DFT results

Li₃NbO₄ (lithium orthoniobate) [#217], Al at the Nb position, 1 in 4 by DFT-PBEsol -> calculated widest gap near the Fermi level 3.562 eV, calculated gap between filled and empty levels 0.073 eV
V3Si2 [P4/mbm] by DFT-r2SCAN -> calculated band gap 0.00 eV
Nb₃Rh [#223], Pd at the Nb position, 1 in 24 by DFT-HSE06 -> density of states within about 0.4 eV of the Fermi level 0.592 states/eV per atom
ScOCl (scandium oxychloride) [#59] by r2SCAN+rVV10 (remark: doubtful) -> hole mass (harmonic mean over directions) 0.920 m_e
Sr2InNbO6 [P21/c], (010) surface, 11.5 Å film by DFT-PBEsol -> electron affinity 3.17 eV
Ti₅Nb (010) [#38], 9.8 Å film by BEEF-vdW (remark: doubtful: it includes the strain energy of another functional's geometry) -> surface energy 1.95 J/m²
Hf₆In₅Sb [#65], Tl at the In position (site 2 of 3), 1 in 15 by DFT-HSE06 (remark: doubtful: it includes the strain energy of another functional's geometry) -> substitution energy 0.54 eV
CoGa₂Al₆ (100) [#71], 8.2 Å film by DFT-PBEsol -> work function 4.45 eV
Cd₃ZnSe₃Te (010) [#8], 4.3 Å film by HISS -> calculated band gap 3.44 eV
In₇GaAs₄Sb₄ [#6], Si at the As position (site 1 of 4), 1 in 8 by DFT-r2SCAN -> lattice constant a 7.732 Å, lattice constant b 4.378 Å, lattice constant c 14.79 Å, mean distance from the doped site to its 4 nearest neighbours 2.536 Å, change in volume per atom -0.585 %
Mg₃La₄Y [#123], Sr at the Y position, 1 in 4 by DFT-r2SCAN -> lattice constant a 3.986 Å, lattice constant c 16.68 Å, mean distance from the doped site to its 14 nearest neighbours 3.930 Å, change in volume per atom 1.516 %
Ag₄Cu, slab cut parallel to the (0001) plane, about 11 Å thick ({111} on the underlying cubic axes) by DFT-r2SCAN -> work function 4.53 eV
CoPt₄Cu₅ (001) [#2], 11.3 Å film by DFT-r2SCAN -> surface energy 1.93 J/m²
VCr₂Mn (110) [#216], 10.0 Å film by r2SCAN+rVV10 (remark: doubtful: the run may have ended in a false, metastable or unconverged electronic or spin state) -> surface energy 3.56 J/m²
TaPt₂Pd [#59] by DFT-HSE06 -> calculated band gap 0.00 eV
InGaAl4Sb6 [Pm], neutral In-on-Sb antisite (site 6 of 6), 48-atom cell, from the pure elements by DFT-HSE06 (remark: doubtful: it includes the strain energy of another functional's geometry) -> formation energy 1.99 eV
Rb₂AuCl [#166], Se at the Cl position, 1 in 7 by DFT-r2SCAN -> calculated widest gap near the Fermi level 2.258 eV, calculated gap between filled and empty levels 0.659 eV
Cs₂SnPbSe₆ [#1] by HSEsol -> calculated band gap 1.14 eV
PbSi₅Ge₆ [#156], neutral antisite Pb on the Si sublattice (site 4 of 5), 36-atom cell, from the pure elements by MACE-MPA-0 (machine-learned potential) (remark: doubtful: the cell's symmetry or starting geometry may have kept it from a lower structure) -> formation energy 0.90 eV
Ti₂CN [#2], neutral antisite N on the C sublattice (site 1 of 2), 24-atom cell by HISS -> density of states within about 0.4 eV of the Fermi level 0.259 states/eV per atom
AsSe₂ [#12], Sb at the Se position (site 3 of 4), 1 in 24 by DFT (LDA) (remark: doubtful: it includes the strain energy of another functional's geometry) -> substitution energy 0.61 eV
TlPS₃ (110) [#71], 5.1 Å film by DFT-PBEsol -> surface energy 0.07 J/m²
ScPtAgZn (110) [#216], 11.3 Å film by SCAN+rVV10 -> density of states within about 0.2 eV of the Fermi level 0.422 states/eV per atom
In₂Ga₃AlSb₆ [#115] by DFT-PBEsol -> shear modulus (Hill average) 25.12 GPa, Young's modulus (Hill average) 64.08 GPa, elastic constant C11 84.08 GPa, elastic constant C12 23.17 GPa, elastic constant C13 35.69 GPa
CdSn₂As₂ (11-20) [#166], 8.1 Å film by DFT-r2SCAN -> mean distance to the nearest neighbour 2.694 Å, distance between the film's outermost nuclei 6.235 Å, shortest distance between two atoms 2.638 Å
CrAl₄ (001) [#87], 10.3 Å film by r2SCAN+SOC -> net magnetic moment 0.54 μB per atom
CoNi₃Mn₄ [#229] by DFT-PBEsol -> reflectance at 589 nm 55.21 %, refractive index at 589 nm 3.344, extinction coefficient at 589 nm 3.316, refractive index at 193 nm 0.963, extinction coefficient at 193 nm 1.622
RuRh₄Pt₄ (100) [#139], 12.2 Å film by DFT-HSE06 (remark: doubtful: it includes the strain energy of another functional's geometry) -> surface energy 2.28 J/m²
Cs₄CrTe₄ (110) [#121], 15.9 Å film by DFT-HSE06 (remark: doubtful: the step to a band edge, which was taken from another method's bands, may not hold here) -> ionization potential 4.05 eV
Sn2Ge3Se4Te [Cm], neutral Sn vacancy (next to 5 Se and 1 Te), 30-atom cell by TASK -> calculated widest gap near the Fermi level 0.472 eV, calculated gap between filled and empty levels 0.000 eV
Cu₈In (100) [#139], 7.8 Å film by r2SCAN+SOC (remark: doubtful) -> density of states within about 0.2 eV of the Fermi level 0.269 states/eV per atom
Ba₃Ru₂NiO₉ [#164], neutral vacancy on the Ba sublattice (site 2 of 2), 30-atom cell by TPSS (remark: not the ground state; doubtful: the moment doesn't fit the electron count, so bands are partly filled on this k-mesh) -> net spin moment of the cell 10.42 μB, largest spin moment on one atom 1.729 μB